[r²SCAN] rhombohedral LaAlO₃ [R3̄c], point defect Va_O, lowest formation energy configuration for each q (remark: rough, as the host's stress is far from linear; not checked against measurements): lowest principal value of the elastic dipole (positive if it expands the crystal) (charge 0) = -4.7 eV, middle principal value of the elastic dipole (positive if it expands the crystal) (charge 0) = -0.1 eV, highest principal value of the elastic dipole (positive if it expands the crystal) (charge 0) = 0.0 eV
[r²SCAN] GaN, point defect Asᵢ, at the lowest point of the migration energy curve (remark: a rival form or path lies close; not checked against measurements): lowest principal value of the elastic dipole (positive if it expands the crystal) (charge +3, Fermi level at the valence band top) = 24.2 eV, middle principal value of the elastic dipole (positive if it expands the crystal) (charge +3, Fermi level at the valence band top) = 29.0 eV, highest principal value of the elastic dipole (positive if it expands the crystal) (charge +3, Fermi level at the valence band top) = 31.9 eV
[GGA-PBEsol] 4H-SiC, Va_Si–Te_Si complex, at the lowest point of the migration energy curve (remark: a rival form or path lies close; the supercell may bias an open shell's anisotropy; not checked against measurements): lowest principal value of the elastic dipole (positive if it expands the crystal) (charge +1, Fermi level at the valence band top) = -16.1 eV, middle principal value of the elastic dipole (positive if it expands the crystal) (charge +1, Fermi level at the valence band top) = 0.4 eV, highest principal value of the elastic dipole (positive if it expands the crystal) (charge +1, Fermi level at the valence band top) = 10.6 eV
[HSE06] baddeleyite (ZrO₂), Oᵢ–Ge_Zr complex, lowest formation energy configuration for each q (remark: not checked against measurements): lowest principal value of the elastic dipole (positive if it expands the crystal) (charge 0) = 0.8 eV, middle principal value of the elastic dipole (positive if it expands the crystal) (charge 0) = 13.6 eV, highest principal value of the elastic dipole (positive if it expands the crystal) (charge 0) = 14.2 eV
[DD-r2SCAN] zircon-type HfSiO₄, Hᵢ–Va_Hf complex, lowest formation energy configuration for each q (remark: not checked against measurements): lowest principal value of the elastic dipole (positive if it expands the crystal) (charge -1, Fermi level at the valence band top) = -2.7 eV, middle principal value of the elastic dipole (positive if it expands the crystal) (charge -1, Fermi level at the valence band top) = 9.4 eV, highest principal value of the elastic dipole (positive if it expands the crystal) (charge -1, Fermi level at the valence band top) = 13.8 eV
[GGA-PBEsol] c-BN, point defect Tiᵢ, at the lowest point of the migration energy curve (remark: a rival form or path lies close; not checked against measurements): lowest principal value of the elastic dipole (positive if it expands the crystal) (charge +2, Fermi level at the valence band top) = 39.1 eV, middle principal value of the elastic dipole (positive if it expands the crystal) (charge +2, Fermi level at the valence band top) = 48.8 eV, highest principal value of the elastic dipole (positive if it expands the crystal) (charge +2, Fermi level at the valence band top) = 50.3 eV
[DD-r2SCAN] MgO [Fm-3m], C on O's site, in its lowest form at each charge (remark: the supercell may bias an open shell's anisotropy; not checked against measurements): lowest principal value of the elastic dipole (positive if it expands the crystal) (charge 0) = 5.2 eV, middle principal value of the elastic dipole (positive if it expands the crystal) (charge 0) = 5.2 eV, highest principal value of the elastic dipole (positive if it expands the crystal) (charge 0) = 12.7 eV
[HSE06] GaP, point defect O_P, lowest formation energy configuration for each q (remark: not checked against measurements): lowest principal value of the elastic dipole (positive if it expands the crystal) (charge -1, Fermi level at the valence band top) = -15.3 eV, middle principal value of the elastic dipole (positive if it expands the crystal) (charge -1, Fermi level at the valence band top) = -11.0 eV, highest principal value of the elastic dipole (positive if it expands the crystal) (charge -1, Fermi level at the valence band top) = 0.6 eV
[DD-r2SCAN] hexagonal La₂O₃, Hᵢ–Al_La complex, lowest formation energy configuration for each q (remark: not checked against measurements): lowest principal value of the elastic dipole (positive if it expands the crystal) (charge -1, Fermi level at the valence band top) = -8.0 eV, middle principal value of the elastic dipole (positive if it expands the crystal) (charge -1, Fermi level at the valence band top) = -5.8 eV, highest principal value of the elastic dipole (positive if it expands the crystal) (charge -1, Fermi level at the valence band top) = 1.5 eV
[r²SCAN] bixbyite In₂O₃, point defect Naᵢ, at the lowest point of the migration energy curve (remark: a rival form or path lies close; not checked against measurements): lowest principal value of the elastic dipole (positive if it expands the crystal) (charge +1, Fermi level at the valence band top) = 8.4 eV, middle principal value of the elastic dipole (positive if it expands the crystal) (charge +1, Fermi level at the valence band top) = 8.4 eV, highest principal value of the elastic dipole (positive if it expands the crystal) (charge +1, Fermi level at the valence band top) = 8.7 eV
[HSE06] wurtzite BeO [P6₃mc], Hᵢ–Va_Be complex, lowest formation energy configuration for each q (remark: not checked against measurements): lowest principal value of the elastic dipole (positive if it expands the crystal) (charge -1, Fermi level at the valence band top) = 0.6 eV, middle principal value of the elastic dipole (positive if it expands the crystal) (charge -1, Fermi level at the valence band top) = 4.9 eV, highest principal value of the elastic dipole (positive if it expands the crystal) (charge -1, Fermi level at the valence band top) = 7.2 eV
[DD-r2SCAN] AlN, Ge_Al–B_Al complex, lowest formation energy configuration for each q (remark: not checked against measurements): lowest principal value of the elastic dipole (positive if it expands the crystal) (charge +1, Fermi level at the valence band top) = -18.0 eV, middle principal value of the elastic dipole (positive if it expands the crystal) (charge +1, Fermi level at the valence band top) = -16.7 eV, highest principal value of the elastic dipole (positive if it expands the crystal) (charge +1, Fermi level at the valence band top) = -6.4 eV
[r²SCAN] C54 TiSi₂, Va_Si–Ge_Si complex, at the lowest point of the migration energy curve (remark: a rival form or path lies close; not checked against measurements): lowest principal value of the elastic dipole (positive if it expands the crystal) = 0.8 eV, middle principal value of the elastic dipole (positive if it expands the crystal) = 1.2 eV, highest principal value of the elastic dipole (positive if it expands the crystal) = 3.9 eV
[DD-r2SCAN] Si, N_Si–In_Si complex, lowest formation energy configuration for each q: lowest principal value of the elastic dipole (positive if it expands the crystal) (charge 0) = -9.6 eV, middle principal value of the elastic dipole (positive if it expands the crystal) (charge 0) = -9.6 eV, highest principal value of the elastic dipole (positive if it expands the crystal) (charge 0) = -6.3 eV
[DD-r2SCAN] cubic diamond (C), point defect Cl_C, lowest formation energy configuration for each q: lowest principal value of the elastic dipole (positive if it expands the crystal) (charge -1, Fermi level at the valence band top) = 22.2 eV, middle principal value of the elastic dipole (positive if it expands the crystal) (charge -1, Fermi level at the valence band top) = 23.7 eV, highest principal value of the elastic dipole (positive if it expands the crystal) (charge -1, Fermi level at the valence band top) = 63.6 eV
[HSE06] rutile GeO2 [P42/mnm], interstitial Mg, in the lowest form on its migration path (remark: not checked against measurements): lowest principal value of the elastic dipole (positive if it expands the crystal) (charge +2, Fermi level at the valence band top) = 7.0 eV, middle principal value of the elastic dipole (positive if it expands the crystal) (charge +2, Fermi level at the valence band top) = 20.7 eV, highest principal value of the elastic dipole (positive if it expands the crystal) (charge +2, Fermi level at the valence band top) = 32.6 eV